{"compound": "MgZnO₂ in space group Pmc2₁ doped to 1.3×10²¹ cm⁻³ with Ge on the Mg sublattice (6.25% of sites)", "system": "ordered alloy phase, periodic dopants in the neutral charge state, undoped r2SCAN lattice vectors, spin-orbit effects omitted", "method": "HSE06 on r2SCAN geometries", "remark": "not checked against measurements; the valence band edge is ill-defined", "calculated mean Ge s-like gap-state energy above the VB edge [eV]": 1.87, "calculated bottom of the Ge s level in the gap, above the valence band edge [eV]": 1.85, "calculated maximum energy of the Ge s-like band in the gap above the valence band edge [eV]": 1.90, "Ge s gap-state filling [%]": 100, "share on Ge of the Ge s level in the gap [%]": 34}
{"compound": "InAlP₂ (P-4m2) doped with zinc to 6.8×10²⁰ cm⁻³ (6.25% of the indium sites)", "system": "ordered alloy phase, periodic dopants in the neutral charge state, undoped r2SCAN lattice vectors, spin-orbit effects omitted", "method": "LAK on r2SCAN geometries", "remark": "the same calculation in HSE06 missed its lab check", "m*_opt along c (rigid-band model of the undoped host at the same hole density) [m₀]": 0.775, "m_opt,⊥c of the pristine host under rigid-band hole doping to the same carrier concentration [m₀]": 0.668}